rock-salt lithium chloride, single point on the r2SCAN geometry; r2SCAN with independent particles and r2SCAN's gap; electronic part of the relative permittivity (ε_el) 3.02 [measured: electronic permittivity = 2.7 (table mostly at 300 K)]
neodymium aluminum oxide (R-3c, rhombohedral); HSE06+D3; electronic part of the relative permittivity (ε_el) 4.08
GdScO3 (Pnma); PBE0; electronic part of the relative permittivity (ε_el) 4.19
Bi2Mo2O9 (P21/c); r2SCAN+D3 (remark: D3 may have made this false); electronic part of the relative permittivity (ε_el) 5.04
orthorhombic copper metagermanate; HSEsol; electronic part of the relative permittivity (ε_el) 3.38 [measured: electronic permittivity = 3 (along y)]
tetragonal barium dioxide (I4/mmm, tetragonal); revPBE; electronic part of the relative permittivity (ε_el) 3.44
rock-salt lead monoselenide (Fm-3m, cubic); r2SCANh; electronic part of the relative permittivity (ε_el) 15.8 [measured: electronic permittivity = 25.2 (298 K)]
double perovskite Ca2AlTaO6; r2SCANh; electronic part of the relative permittivity (ε_el) 3.84
zinc-blende gallium monophosphide; GGA-PBE; electronic part of the relative permittivity (ε_el) 10.6 [measured: electronic permittivity = 9.075 (single crystal)]
alpha-aluminum(III) oxide (R-3c, rhombohedral), single point on the r2SCAN geometry; r2SCAN with independent particles and HSE06's gap; electronic part of the relative permittivity (ε_el) 2.92 [measured: electronic permittivity = 3.1 (single crystal, 300 K)]
alpha-KNO3 (Pnma), on the r2SCAN+D4 structure; r²SCAN; electronic part of the relative permittivity (ε_el) 2.10
KDP-type monoammonium arsenate; GGA-PBE; electronic part of the relative permittivity (ε_el) 2.51